Task: estimate the r2SCAN+U result for a neutral vacant Ca site in CaNi7O12 (Im-3) (at the Ca-rich extreme).
Answer: formation enthalpy 9.56 eV

Q: What does r2SCAN meta-GGA give for a neutral vacant Sb site in HfSb (P2_13) (at the Sb-rich extreme)?
A: The formation enthalpy is 2.79 eV.

Task: estimate the r2SCAN meta-GGA result for a neutral vacant P site in Co5B2P (I4/mcm) (at the P-rich extreme).
Answer: formation enthalpy 2.36 eV

Q: What does r2SCAN+rVV10 give for a neutral vacant Te site in samarium tritelluride (Cmcm) (Te-rich growth conditions, 4c site at fractional coordinates (0, 0.93, 0.25))?
A: The formation enthalpy is 0.64 eV.

Q: What does r2SCAN+U give for a neutral Bi vacancy in Bi5Fe2O12 (C2/m) (site 4i at 0.31 0 0.15, Bi-rich) (remark: Another defect let the crystal relax to a form that is 2 meV per atom lower, so the crystal is unstable at 0 K)?
A: The formation enthalpy is 5.13 eV.

Q: What does r2SCAN meta-GGA give for a neutral vacant N site in ordered In0.25Al0.75N (Cm) (Wyckoff position 2a at (0.42, 0, 0.73), N-rich limit)?
A: The formation enthalpy is 3.10 eV.

Q: What does r2SCAN+rVV10 give for a neutral vacant I site in Cs5U2S4ICl8 (Immm) (at the I-rich extreme)?
A: The formation enthalpy is 2.36 eV.

Q: What does r2SCAN meta-GGA give for a neutral vacant O site in BaGa4O7 (P6_3/m) (Wyckoff position 2a at (0, 0, 0.25), O-rich limit)?
A: The formation enthalpy is 4.85 eV.

Task: estimate the r2SCAN meta-GGA result for a neutral vacant Pd site in Li2Pd (P6/mmm) (at the Pd-rich extreme) (remark: Another defect let the crystal relax to a form that is 4 meV per atom lower, so the crystal may be unstable, though in a metal so small a gain may come from the sampling of k-points).
Answer: formation enthalpy 1.83 eV

Task: estimate the r2SCAN meta-GGA result for a neutral vacant La site in LaRuSn3 (Pm-3n) (Wyckoff position 2a at (0, 0, 0), La-rich limit).
Answer: formation enthalpy 1.59 eV

Q: What does r2SCAN+rVV10 give for a neutral vacant Dy site in K3Dy2YTe6 (C2/m) (at the Dy-rich extreme)?
A: The formation enthalpy is 7.42 eV.

Q: What does r2SCAN+rVV10 give for a neutral vacant Pb site in PbSnS3 (Pnma) (at the Pb-rich extreme)?
A: The formation enthalpy is 3.08 eV.

Task: estimate the r2SCAN meta-GGA result for a neutral vacant H site in K(IF5)2(HF2) (I4/mcm) (at the H-rich extreme).
Answer: formation enthalpy 3.97 eV

Task: estimate the r2SCAN meta-GGA result for a neutral Si vacancy in Ti2GeSi (P21/m) (Si-rich).
Answer: formation enthalpy 2.89 eV

Task: estimate the r2SCAN meta-GGA result for a neutral vacant Zr site in MnP-type zirconium monotelluride (Pnma) (at the Zr-rich extreme).
Answer: formation enthalpy 1.20 eV

Q: What does r2SCAN meta-GGA give for a neutral vacant N site in Zr2ON2 (P1) (Wyckoff position 1a at (0.74, 0.76, 0.74), N-rich limit)?
A: The formation enthalpy is 3.68 eV.

Task: estimate the r2SCAN+rVV10 result for a neutral vacant Sn site in PbSnTe2 (R3m) (at the Sn-rich extreme).
Answer: formation enthalpy 0.60 eV

Task: estimate the r2SCAN meta-GGA result for a neutral vacant Zr site in ZrNb3O6 (R-3) (at the Zr-rich extreme).
Answer: formation enthalpy 8.07 eV

Task: estimate the r2SCAN meta-GGA result for a neutral S vacancy in Cu3AsS4 (Pmn21) (site 2a at 0 0.16 0.37, S-rich).
Answer: formation enthalpy 0.90 eV

Q: What does r2SCAN+U give for a neutral vacant O site in Fe10O11 (P-1) (O-rich chemical potentials, position 2i, (x, y, z) = (0.44, 0.84, 0.1))?
A: The formation enthalpy is 3.63 eV.

Task: estimate the r2SCAN meta-GGA result for a neutral Ge vacancy in Co2Ge (Pnma) (Ge-rich) (remark: ends as Co on Ge's site beside a vacancy of Co).
Answer: formation enthalpy 0.91 eV

Q: What does r2SCAN meta-GGA give for a neutral vacant Cu site in C15b Laves phase MgCu4Sn (at the Cu-rich extreme)?
A: The formation enthalpy is 1.17 eV.

Q: What does r2SCAN+rVV10 give for a neutral vacant S site in B2S2O9 (C2) (at the S-rich extreme)?
A: The formation enthalpy is 8.42 eV.

Task: estimate the r2SCAN meta-GGA result for a neutral vacant Al site in Hf6Pd7Al16 (Fm-3m) (32f site at (0.12, 0.12, 0.12), Al-rich conditions).
Answer: formation enthalpy 1.79 eV

Task: estimate the r2SCAN meta-GGA result for a neutral vacant Al site in YSc4Al5 (P4/mmm) (Wyck. 2h, x/a = 0.5, y/b = 0.5, z/c = 0.11, Al-rich chemical potentials).
Answer: formation enthalpy 1.23 eV

Task: estimate the r2SCAN meta-GGA result for a neutral vacant Al site in SrAl2Si2 (P-3m1) (at the Al-rich extreme).
Answer: formation enthalpy 2.74 eV

Task: estimate the r2SCAN+rVV10 result for a neutral Rb vacancy in RbYGeSe3 (P21/m) (Rb-rich).
Answer: formation enthalpy 3.24 eV

Q: What does r2SCAN meta-GGA give for a neutral Te vacancy in Ag2TeS3 (Cc) (Te-rich) (remark: ends as S on Te's site beside a vacancy of S)?
A: The formation enthalpy is 1.00 eV.

Q: What does r2SCAN meta-GGA give for a neutral vacant Cl site in Sm2SCl4 (C2/c) (8f site at (0.09, 0.4, 0.42), Cl-rich conditions)?
A: The formation enthalpy is 4.34 eV.

Q: What does r2SCAN meta-GGA give for a neutral vacant Ba site in BaCuIn2 (Cmcm) (at the Ba-rich extreme)?
A: The formation enthalpy is 2.59 eV.

Q: What does r2SCAN meta-GGA give for a neutral vacant Ba site in Ba2GaTaO6 (Fm-3m) (at the Ba-rich extreme)?
A: The formation enthalpy is 9.79 eV.

Task: estimate the r2SCAN meta-GGA result for a neutral vacant Co site in Co5GaAl2B2 (P4/mbm) (8j site at (0.07, 0.22, 0.5), Co-rich conditions).
Answer: formation enthalpy 1.25 eV